Computed values

1. Li4RhF7 (F-43m): DFT-r2SCAN electrons per atom (filled shells, Rh 4d) 7.0, band centre from the valence band top (filled shells, Rh 4d) -1.67 eV, electrons per atom (filled shells, F 2p) 5.7, band centre from the valence band top (filled shells, F 2p) -4.03 eV
2. Tb2Fe3Si5 (P4/mnc): DFT-r2SCAN nearest neighbours (Fe–Si) 2.31 Å, nearest neighbours (Tb–Si) 2.75 Å